DFT results

compound  space group  method  remark  energy of mixing from RbI and RbF in the Fm-3m structure [meV/atom]
F1 I3 Rb4  Pm-3m  LDA  doubtful: the cell and its end members may not have kept one structure  167.9
F3 I1 Rb4  Pm-3m  LDA  doubtful: the cell and its end members may not have kept one structure  317.8